Calculated properties

At the r²SCAN+rVV10 level, Co8TaSe18 in R-3m shows an energy of exfoliation of 26.3 meV/Å^2 and an exfoliation energy E_exf (dispersion term omitted) of 7.6 meV/Å^2. At the r²SCAN level, the (10-10) face of Zr3N in R-3c shows a surface energy of 2.04 J/m^2. At the r²SCAN level, langbeinite-type Cs2Mg2W3O12 shows a ρ_calc of 5.41 g cm⁻³, a formation energy ΔE_cp relative to the most competing phases of -2 meV per atom and a cohesive energy E_c of 5.86 eV/atom. At the r²SCAN level, Pd5Au4Sn in P-4m2 shows a V/N of 16.4 A^3/atom.